DFT results

| Formula | Case | Method | Remark | Result |
|---|---|---|---|---|
| elemental silicon | Ir in an interstitial position, net spin moment: 1 μB for charge 0, 0 μB for charge -1 | HISS | such values missed their lab check | emission FWHM at 0 K for electron capture in charge state 0 0.10 eV; free-to-bound emission linewidth at 0 K (hole capture in charge state -1) 0.11 eV |
| monoclinic hafnium dioxide | Bi-for-Hf substitution, net spin moment: 1 μB for charge 0, 0 μB for charge -1 | HISS | one charge is never the lowest (negative U); the host also self-traps holes; such values missed their lab check | free-to-bound emission linewidth at 0 K (hole capture in charge state -1) 0.56 eV |
| β-trisilicon tetranitride | Hf-for-Si substitution, net spin moment: 0 μB for charge 0, 1 μB for charge -1 | HSE | such values missed their lab check | free-to-bound emission linewidth at 0 K (hole capture in charge state -1) 0.58 eV |